{"compound": "CO2", "space_group": "Pbcn", "system": "at 1.5 GPa", "method": "r²SCAN+D3(BJ)-ATM", "computed direct band gap [eV]": 7.397}
{"compound": "Nb11Cr", "space_group": "Cmmm", "method": "PET-OMat-S (machine-learned potential)", "bulk modulus B_0 [GPa]": 173}
{"compound": "Sn3Br8", "space_group": "P21/c", "method": "CAM-B3LYP", "computed direct band gap [eV]": 4.388}
{"compound": "Ti2NbMoSe8", "space_group": "Cm", "system": "+1.5% biaxial strain in the (100) plane, other dimensions held", "method": "HISS", "highest spin magnetic moment among all atomic sites [μ_B]": 1.585}
{"compound": "Sc2PAs", "space_group": "R-3m", "method": "DFT (PBEsol)", "ΔE_f [eV/atom]": -1.47}
{"compound": "V2WSi6", "space_group": "C222", "system": "-1% uniaxial strain along [001]", "method": "HSE06 hybrid DFT", "computed band gap [eV]": 0.00}
{"compound": "TaHf2S2Se4", "space_group": "Cm", "method": "DFT-LDA", "V/N [Å³ per atom]": 21.3}
{"compound": "Rh2AuGe", "space_group": "Fm-3m", "system": "on the lattice of Rh2CuGe", "method": "DFT (PBEsol)", "bulk modulus B_0 [GPa]": 394}